Computed values

[MS-B86bl] CoNi2 [Immm]: near-Fermi-level density of states (DOS, window half-width ≈ 0.2 eV) = 0.772 states/eV per atom, mean Fermi velocity ⟨vF⟩ = 3.618 10⁵ m/s, spin polarization near EF = -62.05 %, maximum spin magnetic moment on a single atom = 1.870 Bohr magnetons
[HSEsol] Fe1 Pt2 (001) [I4/mmm], 11.3 Å thick layer: near-Fermi-level density of states (DOS, window half-width ≈ 0.2 eV) = 0.428 states/eV per atom, spin polarization near EF = -32.70 %, maximum spin magnetic moment on a single atom = 3.545 Bohr magnetons
[DFT (PBEsol)] IrNiSi [F-43m], (110) surface, 3.8 Å film: near-Fermi-level density of states (DOS, window half-width ≈ 0.2 eV) = 1.334 states/eV per atom
[HSE06 hybrid DFT] Cu2 Nb1, (110) film, film thickness ~10 Å, {100}-oriented with respect to the parent cubic axes, Ag in place of the outermost Cu: near-Fermi-level density of states (DOS, window half-width ≈ 0.2 eV) = 0.616 states/eV per atom
[r2SCAN meta-GGA] Mg1 N4 Zr3 [I4/mmm]: near-Fermi-level density of states (DOS, window half-width ≈ 0.2 eV) = 0.215 states/eV per atom
[HISS] Pt1 Ta5 (100) [C2/m], 9.6 Å thick layer (remark: doubtful: the cells may differ in a second way, such as a distortion that only some of them made, so their differences needn't come from the stated change): near-Fermi-level density of states (DOS, window half-width ≈ 0.2 eV) = 0.724 states/eV per atom
[MS-PBEl] Be2Re, (10-10) film, about 11 Å thick: near-Fermi-level density of states (DOS, window half-width ≈ 0.2 eV) = 0.446 states/eV per atom
[r2SCAN meta-GGA] N1 Ta1 V2 (010) [C2/m], 8.7 Å thick layer: near-Fermi-level density of states (DOS, window half-width ≈ 0.2 eV) = 0.661 states/eV per atom
[r2SCAN+D3(BJ)-ATM] Cs2 F5 Nb1 O1 Rb1 (100) [I4mm], 6.6 Å thick layer (remark: doubtful: the average over energy may be far from the value at the Fermi level itself, and can even change the other way): near-Fermi-level density of states (DOS, window half-width ≈ 0.2 eV) = 0.743 states/eV per atom
[BEEF-vdW] SrAgIn2Sn [I4mm], (100) surface, 9.2 Å film (remark: doubtful): near-Fermi-level density of states (DOS, window half-width ≈ 0.2 eV) = 0.548 states/eV per atom
[r2SCAN meta-GGA] Al3 Nb5, (101) film, roughly 11 Å in thickness, outermost Nb sites occupied by Hf: near-Fermi-level density of states (DOS, window half-width ≈ 0.2 eV) = 0.837 states/eV per atom
[rVV10] Al2 Ir1 Ti1 [I-4m2]: near-Fermi-level density of states (DOS, window half-width ≈ 0.2 eV) = 0.467 states/eV per atom, mean Fermi velocity ⟨vF⟩ = 4.367 10⁵ m/s
[r2SCAN meta-GGA] Ag1 Ni2 Zr2 (101) [P4/mbm], 8.9 Å thick layer: near-Fermi-level density of states (DOS, window half-width ≈ 0.2 eV) = 0.835 states/eV per atom
[vdW-DF3-opt2] Co1 Ge1 Nb1 (100) [Pnma], 9.4 Å thick layer: near-Fermi-level density of states (DOS, window half-width ≈ 0.2 eV) = 0.601 states/eV per atom
[DFT (PBEsol)] V7Ru [I4/mmm]: near-Fermi-level density of states (DOS, window half-width ≈ 0.2 eV) = 1.095 states/eV per atom, modulus of rigidity (Hill average) = 57.35 GPa, Hill-averaged Young's modulus = 158.3 GPa, C11 = 291.9 GPa, C12 = 207.2 GPa, C13 = 160.5 GPa
[DFT (PBEsol)] dihafnium nitride (10-10) [P-3m1], 11.1 Å thick layer: near-Fermi-level density of states (DOS, window half-width ≈ 0.2 eV) = 0.964 states/eV per atom
[r2SCAN meta-GGA] In5 P2 Sb3, (010) film, thickness ≈ 9 Å, indices referred to the ordered cell: near-Fermi-level density of states (DOS, window half-width ≈ 0.2 eV) = 0.529 states/eV per atom
[HISS] Ge2 Mn1 Sc2 (100) [P4/mbm], 6.5 Å thick layer (remark: not the ground state): near-Fermi-level density of states (DOS, window half-width ≈ 0.2 eV) = 0.302 states/eV per atom, maximum spin magnetic moment on a single atom = 4.533 Bohr magnetons
[r2SCAN meta-GGA] Ag1 Pt5 Zn6 (010) [Cmmm], 18.0 Å thick layer: near-Fermi-level density of states (DOS, window half-width ≈ 0.2 eV) = 0.275 states/eV per atom
[optPBE-vdW] As1 Ba1 F1 [Cmcm] (remark: doubtful): near-Fermi-level density of states (DOS, window half-width ≈ 0.2 eV) = 0.170 states/eV per atom
[HSE06 hybrid DFT] Cu3 Ni1 (100) [I4/mmm], 3.6 Å thick layer: near-Fermi-level density of states (DOS, window half-width ≈ 0.2 eV) = 0.384 states/eV per atom
[r2SCAN meta-GGA] Ga3 In2 Ni1 Y3 (10-10) [P-62m], 18.4 Å thick layer: near-Fermi-level density of states (DOS, window half-width ≈ 0.2 eV) = 0.447 states/eV per atom
[DFT (PBEsol)] 3R-calcium digermanide [R-3m]: near-Fermi-level density of states (DOS, window half-width ≈ 0.2 eV) = 0.199 states/eV per atom, mean Fermi velocity ⟨vF⟩ = 4.562 10⁵ m/s
[v2-sregTM] Mg2Ga [P-62m]: near-Fermi-level density of states (DOS, window half-width ≈ 0.2 eV) = 0.318 states/eV per atom
[DFT (PBEsol)] Ca2 Ga2 Sr1 [P4/mbm] (remark: doubtful): near-Fermi-level density of states (DOS, window half-width ≈ 0.2 eV) = 0.649 states/eV per atom
[rev-vdW-DF2] Au2Ga2Sn [P63/mmc]: near-Fermi-level density of states (DOS, window half-width ≈ 0.2 eV) = 0.361 states/eV per atom
[DFT (PBEsol)] Al2 Fe1 Rh1 (110) [P4/mmm], 8.2 Å thick layer: near-Fermi-level density of states (DOS, window half-width ≈ 0.2 eV) = 0.821 states/eV per atom, spin polarization near EF = -59.90 %, maximum spin magnetic moment on a single atom = 1.931 Bohr magnetons
[r2SCAN+rVV10] B1 Ni2 Pt1 [Cmcm]: near-Fermi-level density of states (DOS, window half-width ≈ 0.2 eV) = 0.532 states/eV per atom
[HSE06 hybrid DFT] Ir1 Rh1 Ti2 (001) [Cmcm], 8.5 Å thick layer: near-Fermi-level density of states (DOS, window half-width ≈ 0.2 eV) = 0.540 states/eV per atom
[r2SCAN+SOC] Al2 Mo2 Ti1 [P4/mbm]: near-Fermi-level density of states (DOS, window half-width ≈ 0.2 eV) = 0.322 states/eV per atom
[HSE06 hybrid DFT] Bi1 Rh1 Sr1 (010) [P21/m], 6.8 Å thick layer: near-Fermi-level density of states (DOS, window half-width ≈ 0.2 eV) = 0.658 states/eV per atom
[HSE06 hybrid DFT] FeCu2Al4 [I4/mmm]: near-Fermi-level density of states (DOS, window half-width ≈ 0.2 eV) = 0.352 states/eV per atom